First-principles data

* amorphous Hf48Al40La12 oxide: r²SCAN (remark: a learned potential made the glass) static dielectric constant ε0 16.094
* amorphous Zr54Y26Mg11Nb9 oxide: r²SCAN (remark: a learned potential made the glass) static dielectric constant ε0 24.325
* amorphous Si93Al7 oxynitride with 37% N: r²SCAN (remark: a learned potential made the glass) static dielectric constant ε0 5.394
* amorphous Hf66Y34 oxynitride with 30% N: r²SCAN (remark: a learned potential made the glass) static dielectric constant ε0 21.202
* amorphous 83.5Ta2O5·16.5WO3: r²SCAN (remark: a learned potential made the glass) static dielectric constant ε0 18.213
* amorphous Sn50Zn50 oxide: r²SCAN (remark: a learned potential made the glass) static dielectric constant ε0 14.181
* a-Ge36As21Te27S16: r²SCAN (remark: a learned potential made the glass) static dielectric constant ε0 21.953
* a-Al0.55Si0.38Y0.07O1.271N0.279: r²SCAN (remark: a learned potential made the glass) static dielectric constant ε0 7.805